Calculated properties

Crystal  Case  Method  Elevation of W relative to its starting height at an elapsed time of 173.84 fs [angstrom]  Elevation of W relative to its starting height at an elapsed time of 231.03 fs [angstrom]  Elevation of W relative to its starting height at an elapsed time of 303.81 fs [angstrom]
bare WC(0001), ending in W  recoil ejection of W from the surface, outward normal impulse on an outermost tungsten atom bound to the surface via 3 carbon neighbors, recoil energy 13.21 eV, one trajectory in a 0.88 nm² simulation cell at 0 K  r2SCAN molecular dynamics  3.52  4.02  4.52